| crystal | symmetry | system | functional | distance between N and its closest neighboring atom at the core, charge -1 [angstrom] | Löwdin Q(N), core site, charge state -1 [e] | Hirshfeld magnetic moment of N at the dislocation core in charge state -1 [μ_B] | distance of the lowest-energy site from the dislocation core centre, charge state -1 [angstrom] | Voronoi excess volume, before segregation, of its most favourable core site at charge -1 [%] |
|---|---|---|---|---|---|---|---|---|
| BN | F-43m | N substituting for B at an undissociated screw dislocation, Burgers vector 1/2⟨110⟩, line along ⟨110⟩, lowest-energy core found, one defect per 10.2 Å of dislocation line | DFT (r2SCAN) | 1.33 | 0.08 | 0.39 | 0.6 | 11.2 |